Calculated properties

Formula, System, Functional, Remark, "net atomic charge of C from Bader analysis, defect charge state +6 [e]", "net atomic charge of C from Bader analysis, defect charge state +4 [e]", "net atomic charge of C from Bader analysis, defect charge state +1 [e]", "net atomic charge of C from Bader analysis, defect charge state -2 [e]"
ceria (CeO₂), substitutional carbon on the oxygen site, r2SCAN, this charge state isn't settled, 2.30, 1.18, 0.11, -1.31